formula  system  method  remark  stiffened longitudinal acoustic velocity along c [km s⁻¹]
wurtzite-type ZnO containing Ga at 12.5% of cation sites and charge-balancing cation vacancies at 6.25% of cation sites  fully relaxed, single Zn39Ga6O48 SQS  HSE06  not checked against measurements  6.02
Be-Si co-doped wurtzite GaN with 4.17% Be and 4.17% Si on the cation sites  fully relaxed, single Ga44Be2Si2N48 SQS  LDA  not checked against measurements  8.29
Sr-Zr co-doped wurtzite GaN with 8.33% Sr and 8.33% Zr on the cation sites  fully relaxed, single Ga40Sr4Zr4N48 SQS  HSE06  not checked against measurements  7.17
wurtzite-type ZnO containing Al at 4.17% of cation sites and charge-balancing cation vacancies at 2.08% of cation sites  fully relaxed, single Zn45Al2O48 SQS  r2SCAN  not checked against measurements  6.41